DFT results

PBEsol gives tetragonal Sc<sub>2</sub>Rh<sub>4</sub>CuPtB<sub>2</sub> (I4/mmm) (remark: doubtful: the cell and its end members may not have kept one structure) an energy relative to the composition-weighted average of ScRh<sub>2</sub>PtB and ScRh<sub>2</sub>CuB in their P4/mmm forms of 13.21 meV atom⁻¹.